First-principles data

| formula | symmetry | case | functional | formation energy per atom [eV atom⁻¹] | experiment |
|---|---|---|---|---|---|
| Lu6MgSnO12 | R-3 | - | HSE06 | -3.25 | - |
| zinc-blende MgSe | F-43m | - | r2SCAN+rVV10 | -1.45 | MgSe (phase not stated): formation enthalpy -272.9 kJ/mol |
| ZnMoN2 | R3m | - | r2SCAN | -0.42 | - |
| CoAl2Si | C2/m | - | r2SCAN | -0.14 | - |
| Ti3CrC | P-4m2 | - | r2SCAN | -0.41 | - |
| GeRuO3 | C2/c | - | r2SCAN | -1.10 | - |
| Cs4NaPb(N3)S3 | P1 | - | r2SCAN | -0.82 | - |
| CuGe2N3 | Cmc21 | - | r2SCAN | -0.02 | - |
| RbFe5Ti5F36 | P2/m | - | r2SCAN+U | -3.15 | - |
| HgCdPoTe | Pbam | no spin | r2SCAN+rVV10 | -0.23 | - |
| Sr2YCu2O6 | I4/mmm | - | r2SCAN | -2.29 | - |
| Na3TbHfO5 | C2/m | - | r2SCAN | -2.90 | - |
| MnAu4 | I4/m | - | r2SCAN | -0.20 | - |
| Ba5CAs2 | I41/a | - | r2SCAN | -0.85 | - |
| InGe3N3 | C2/c | - | r2SCAN | 0.05 | - |
| CrFeP | P-62m | - | r2SCAN | -0.46 | - |